First-principles data

| formula | space group | theory | remark | ΔE$_{f}$ [eV atom⁻¹] |
|---|---|---|---|---|
| trigonal Ga$_{6}$As$_{2}$PSb$_{3}$ | P31m, #157 | DFT-r2SCAN | - | -0.29 |
| monoclinic NiAl$_{2}$B$_{6}$ | C2/m, #12 | DFT-PBE | doubtful: it includes the strain energy of another functional's geometry | -0.03 |